Calculated properties

* HfO2 on Si(001) with a nitrided SiO2 interfacial layer, Hf atom (bonded to 1 N at 2.05 Å and 6 O at 2.05 to 2.51 Å; 0.3 Å into the amorphous SiO2 from the SiO2/HfO2 interface nearest the channel's lower face) in a stack: PBEsol ΔSCF on HSE06 geometries (remark: atoms' shifts narrowly missed their lab check; one small model of the interface; a final state kept from drawing electrons into an empty level; the frozen core made Hf's shifts 21% too large in test molecules; includes this model's interface dipole) core-level Hf 4f binding-energy shift (relative to the mean line inside the amorphous HfO2) 0.34 eV, initial-state part of the Hf 4f shift (relative to the mean line inside the amorphous HfO2) 0.28 eV, final-state (screening) part of the Hf 4f shift (relative to the mean line inside the amorphous HfO2) 0.06 eV